At the TPSS level, LaRhPdAu (Pmmm, No. 47) shows a ΔHf of -0.61 eV per atom.